Calculated properties

[MACE-MPA-0 (machine-learned potential)] MoHf2 in P4/mmm, #123: elastic stiffness coefficient c44 = 33.58 GPa, Poisson's ratio (Voigt–Reuss–Hill average) = 0.367, longitudinal wave speed cL in a polycrystal = 3.719 km s⁻¹, shear sound speed (polycrystalline) = 1.702 km s⁻¹, Debye temperature from elastic constants = 210.9 K